- half-Heusler ScPdSb: DFT (PBEsol) volume 20.8 Å³ per atom